Calculated properties

revPBE run on ordered SnSi0.5Ge1.5N4 [No. 6] (remark: doubtful: it includes the strain energy of another functional's geometry) finished: energy of mixing from Sn3Ge3N8 and Si3Ge3N8 in the P-6 structure = 50.15 meV/atom